Crystal & Space group & Case & Method & Result \\
\hline
rhombohedral SbSeCl & R-3m, no. 166 & ultrathin sheet, 2 ML & r2SCAN+D4 & electron affinity χ 4.48 eV \\
trigonal ThCs2I6(0001) surface & P-3m1, no. 164 & t_film = 6.8 Å & DFT-HSE06 & calculated min. direct gap 4.273 eV \\